Simulation summary

La4Pd3O8 (space group I4/mmm), +0.8% biaxial strain in the (001) plane | MACE-MPA-0 (machine-learned potential) | V/N 15 Å³ per atom
ZnGeO3 (space group Amm2), +2.4% uniaxial strain along [010], other dimensions held | DFT-PBEsol (remark: without LO-TO splitting) | top zone-centre optical mode 782 1/cm
trigonal VSeTe (space group P3m1) | r2SCAN+rVV10 | lowest optical phonon frequency at Γ (imaginary shown as negative) 93.21 1/cm
orthorhombic Cd2Be2S3Se (space group Amm2) | hybrid DFT (HSE06) | calculated Eg^dir 2.516 eV
HZnOF (space group Pnma) | DFT (r2SCAN) (remark: without LO-TO splitting) | top zone-centre optical mode 3689 1/cm
monoclinic Ag2CdGeS3Se (space group Cm) | DFT-PBEsol (remark: without LO-TO splitting) | top zone-centre optical mode 360 1/cm
cubic Cs2Te (space group Fm-3m) | PET-OMat-S (machine-learned potential) | V/N 61 Å³ per atom
Sr4PtAu (space group P4/mmm) | DFT-PBEsol | bulk elastic modulus 32 GPa
monoclinic Na4AuBr2Cl (space group P2/m) | DD-r2SCANH | calculated energy band gap 4.1 eV
TiVN (space group P3m1) | DFT-PBEsol | electronic DOS in a window of about ±0.2 eV centered on the Fermi energy 0.419 states/eV per atom | mean Fermi speed 2.166 10⁵ m/s | shear modulus (VRH average) 125.6 GPa | aggregate Young's modulus Y (VRH) 317.9 GPa | elastic modulus C11 444.4 GPa | elastic modulus C12 125.5 GPa
rhombohedral GaAlSb2 (space group R3m), (0001) plane strained biaxially by +2.4%, remaining dimensions unchanged | PET-MAD-S 1.6 (machine-learned potential) | strain energy per atom 12.29 meV per atom | ⟨σ∥⟩ (tension positive) 2.670 GPa
TaTi3C2 (space group P-3m1) | DFT-PBEsol | electronic DOS in a window of about ±0.4 eV centered on the Fermi energy 0.806 states/eV per atom | maximum zone-centre phonon frequency ω_max of the modelled cell 719.0 1/cm | enthalpy of mixing ΔH_mix from the P-3m1 end members Ti2C and Ta2C 8.987 meV per atom